DFT results

yttrium phosphide in Fm-3m | DFT (PBEsol) | mean density of states in a window of roughly ±0.2 eV centred on EF 0.115 states/eV per atom | shear modulus (VRH average) 61.72 GPa | Hill-averaged Young's modulus 151.2 GPa | elastic modulus C11 220.6 GPa | elastic modulus C12 27.10 GPa | elastic modulus C44 45.32 GPa